{"formula": "MgSrO₂ (0 0 1) surface", "sg": "Pnma", "case": "16.3-Å-thick slab", "xc": "PBE+D3(BJ)", "ionisation energy [eV]": 5.47}
{"formula": "GeSiO4", "sg": "I-4", "case": "Sb substituting for Ge, 1 in 5", "xc": "BLYP+D3(BJ)", "calculated largest gap near E_F [eV]": 2.619, "calculated HOMO-LUMO gap [eV]": 0.636}
{"formula": "GaIn₂SbAs₂", "sg": "P3m1", "case": "As(Ga)×, 24-atom simulation cell, with respect to the elemental phases", "xc": "PBE+D3(BJ)", "remark": "doubtful", "E_f [eV]": 1.41}
{"formula": "ordered Sn₀.₂Si₀.₈C", "sg": "P3m1", "xc": "PET-OMat-S (machine-learned potential)", "K_0 [GPa]": 179}
{"formula": "ZnMnCl₄", "sg": "C2/m", "case": "isolated sheet, thickness of 2 layers", "xc": "B3LYP", "CBM depth below vacuum [eV]": 3.42}
{"formula": "layered alpha-AlLiO₂ (11-20) surface", "case": "5.7-Å-thick slab", "xc": "HSE06@PBE", "CBM depth below vacuum [eV]": 2.13}
{"formula": "cubic KBH₄ (1 1 0) surface", "sg": "F-43m", "case": "4.7-Å-thick slab", "xc": "DFT-LDA", "CBM depth below vacuum [eV]": 0.86}
{"formula": "ScIn2Cu3O6", "sg": "C2/m", "case": "(010) surface, 9.8 Å film", "xc": "DFT (PBEsol)", "ionisation energy [eV]": 4.46}
{"formula": "anti-ThCr2Si2-type BiLa₂O₂ (1 0 1) surface", "case": "3.9-Å-thick slab", "xc": "SevenNet-0 (machine-learned potential)", "γ_surf [J/m^2]": 0.65}
{"formula": "LuScSbBi", "case": "(11-20)-oriented slab, ~9 Å thick, outermost Bi replaced by As", "xc": "DFT (PBE)", "ionisation energy [eV]": 4.06}
{"formula": "Al₄GaP₃As₂ (1 0 0) surface", "sg": "Imm2", "case": "5.9-Å-thick slab", "xc": "DFT (PBE)", "CBM depth below vacuum [eV]": 5.03}
{"formula": "TaCr₃CN₃ (11-20) surface", "sg": "P3m1", "case": "5.5-Å-thick slab", "xc": "r2SCAN meta-GGA", "remark": "doubtful", "γ_surf [J/m^2]": 2.44}
{"formula": "WMo3S4Te4", "sg": "Pm", "case": "Sb substituting for Mo (site 3 of 3), 1 in 6", "xc": "rev-vdW-DF2", "a [angstrom]": 5.914, "lattice parameter b [angstrom]": 3.377, "c [angstrom]": 13.62, "average distance from the dopant site to its 6 nearest neighbors [angstrom]": 2.801, "per-atom volume change ΔV/V_0 [%]": 4.050}
{"formula": "Cd2AsCl", "sg": "R3m", "case": "(11-20) surface, 8.8 Å film", "xc": "HSE06 hybrid DFT", "calculated direct gap E_g,dir [eV]": 1.571}
{"formula": "Hf₂N₂O", "sg": "I4/mmm", "xc": "HSE06@PBE", "calculated direct gap E_g,dir [eV]": 3.482}
{"formula": "AlInScN₃", "sg": "P3m1", "case": "Sn(In), site fraction 1/4", "xc": "DFT-LDA", "a [angstrom]": 3.089, "c [angstrom]": 7.592, "average distance from the dopant site to its 6 nearest neighbors [angstrom]": 2.217, "per-atom volume change ΔV/V_0 [%]": -0.094}